Computed values

| crystal | symmetry | theory | result |
|---|---|---|---|
| CaAl2F8 (calcium aluminum fluoride) | C2/c, no. 15 | r2SCAN meta-GGA | energy of formation -3.90 eV/atom |
| MgNi4Al8 intermetallic | I4/mmm, no. 139 | r2SCAN meta-GGA | electrons per atom (filled shells, Ni 3d) 8.9; band centre from the Fermi level (filled shells, Ni 3d) -2.51 eV; electrons per atom (filled shells, Al 3p) 2.4; band centre from the Fermi level (filled shells, Al 3p) -4.22 eV |
| Hf6Rh7Al16 intermetallic | Fm-3m, no. 225 | r2SCAN meta-GGA | plasma frequency 2.48 eV; rms Fermi velocity 2.64 ×10⁵ m/s; resistivity times mean free path 22.6 ×10⁻¹⁶ Ω m² |
| YRuAl intermetallic | Pnma, no. 62 | r2SCAN meta-GGA | unscreened plasma energy of free electrons 2.85 eV; least unscreened plasma energy over polarisations 2.42 eV; lowest plasmon 15.17 eV; plasmonic quality −ε1/ε2 at 633 nm 0.27; sunlight absorbed by an opaque piece 37 %; daylight through a 10 nm film 17 % |